Computed values

compound, functional, remark, result
Fm-3m NbN(100) on P-4m2 InGaP2(112) [zincblende (110)], r2SCAN+rVV10 with HSE06 band edges, this method failed a lab check: a barrier's change between two metals on one substrate, electron injection barrier 1.08 eV; hole injection barrier 0.701 eV
LaMg₂(110) contact to silica(100) [P4₁2₁2], r2SCAN+rVV10 with HSE06 band edges, this method failed a lab check: a barrier's change between two metals on one substrate, electron injection barrier 2.17 eV; hole injection barrier 5.38 eV
tantalum disulfide (0001) contact to InGaO₃(0001), r2SCAN+rVV10 with HSE06 band edges, this method failed a lab check: a barrier's change between two metals on one substrate, electron injection barrier 1.58 eV; hole injection barrier 1.72 eV
gold(111) bonded to spinel-type magnesium gallate (001), r2SCAN+rVV10 with HSE06 band edges, -, electron injection barrier 2.29 eV
P-6m2 TaN(10-11) on R-3m NaTmS2(10-14), r2SCAN+rVV10 with HSE06 band edges, this method failed a lab check: a barrier's change between two metals on one substrate; 4f levels left out, electron injection barrier 0.407 eV; hole injection barrier 2.76 eV
HoHg(100) contact to barium telluride (100), r2SCAN+rVV10 with HSE06 band edges, this method failed a lab check: a barrier's change between two metals on one substrate; 4f levels left out, electron injection barrier 0.0673 eV; hole injection barrier 1.98 eV
Zr₂InN(0001) contact to silver indium sulfide (101), r2SCAN+rVV10 with HSE06 band edges, this method failed a lab check: a barrier's change between two metals on one substrate, electron injection barrier 0.113 eV; hole injection barrier 1.34 eV
Pnnm CuSe2(101) on Fm-3m RbCl(110), r2SCAN+rVV10 with HSE06 band edges, this method failed a lab check: a barrier's change between two metals on one substrate, electron injection barrier 4.14 eV; hole injection barrier 2.15 eV
CoPt(101) contact to lanthanum oxyorthosilicate (010), r2SCAN+rVV10 with HSE06 band edges, this method failed a lab check: a barrier's change between two metals on one substrate, electron injection barrier 3.01 eV; hole injection barrier 3.23 eV
tantalum nitride/AlGaAs₂(001) metal-semiconductor junction, r2SCAN with HSE06 band edges, this method failed a lab check: a barrier's change between two contacts on one III–V crystal; this method failed a lab check: a barrier's change between two nitrides or other such compounds on Si or Ge, electron injection barrier 1.24 eV; hole injection barrier 0.494 eV
monolayer ZrS2 on Re(0001), r2SCAN+rVV10 with HSE06 band edges, "this method failed a lab check: a barrier's change between two contacts, against spectra", electron injection barrier 0.429 eV; hole injection barrier 1.56 eV
LaPt₂(111) contact to MgSe₂(100), r2SCAN+rVV10 with HSE06 band edges, this method failed a lab check: a barrier's change between two metals on one substrate, electron injection barrier 0.727 eV; hole injection barrier 1.94 eV
palladium(100) contact to lanthanum copper oxyselenide (102), r2SCAN+rVV10 with HSE06 band edges, this method failed a lab check: a barrier's change between two metals on one substrate, electron injection barrier 1.91 eV; hole injection barrier 0.718 eV
CuAl(11-2) contact to tetragonal zirconia(100), r2SCAN+rVV10 with HSE06 band edges, this method failed a lab check: a barrier's change between two metals on one substrate, electron injection barrier 1.08 eV; hole injection barrier 4.61 eV
HfB2 on BeTe(110), r2SCAN with HSE06 band edges, this method failed a lab check: a barrier's change between two contacts on one III–V crystal; this method failed a lab check: a barrier's change between two nitrides or other such compounds on Si or Ge, electron injection barrier 1.70 eV; hole injection barrier 0.712 eV
Fm-3m Pt(111) on P21 Te2O5(001), r2SCAN+rVV10 with HSE06 band edges, this method failed a lab check: a barrier's change between two metals on one substrate, electron injection barrier 1.06 eV; hole injection barrier 2.28 eV